DFT results

- monoclinic (P21/c) ZrO2 with N on 3.12% of the anion sites and compensating vacancies on 1.56% of the O sites, clamped to the polar phase's (111) plane at -2% biaxial strain, in its own lowest orientation, Zr32O61N2 cell: r²SCAN+rVV10 (remark: the monoclinic phase is strongly distorted) mean atomic charge of O from Bader analysis -1.34 e